Simulation summary

Task: estimate the HSE06 on r2SCAN geometries result for a Ga atom (with a share of the trapped electrons; neighbours O at 1.89 and 1.90 Å; H at 1.58 Å; nearest metal Ga at 2.40 Å; 1.3 Å from the defect) at an O vacancy holding one H (charge -1; as H on metal; the missing O was bonded to 2 Ga and 1 Zn; nearest metals Ga at 1.3 Å, Ga at 2.0 Å, Zn at 2.1 Å, Ga at 3.1 Å and Ga at 3.3 Å) in Ga-Zn-O in the amorphous phase (Ga:Zn at. ratio 2:1) (remark: such values missed their lab check; a learned potential made the glass; metals trap two of the electrons, and in HSE06 such forms are almost never as stable as charge +1).
Answer: ⁷¹Ga QCC (C_Q) -21.7 MHz and η<sub>Q</sub> 0.88